Computed values

Task: estimate the r²SCAN result for a Ga atom (bonded to 5 O; 3.78 Å from the defect) at an O vacancy holding one H (charge -1; as H on metal; the missing O was bonded to 2 In and 1 Ga; nearest metals In at 1.9 Å, In at 2.1 Å, Ga at 2.9 Å, In at 3.1 Å and Ga at 3.2 Å) in amorphous mixed oxide of indium, gallium and zinc in the atomic proportions 4:2:3 (remark: such values missed their lab check; a learned potential made the glass; it may ionize in a larger cell; metals trap two of the electrons, and in HSE06 such forms are almost never as stable as charge +1; includes a lasting rearrangement of the glass; the sign means little, as η is near 1).
Answer: quadrupole coupling C_Q of ⁷¹Ga -20.4 MHz and field-gradient asymmetry η 0.94